Computed values

Hf1 O2 in Pca2₁, Ti–Si complex (Ti_Hf–Si_Hf) by HSE06 => E_bind (energy released on pairing) for EF at midgap 0.47 eV, E_bind (energy released on pairing) for neutral defects 0.47 eV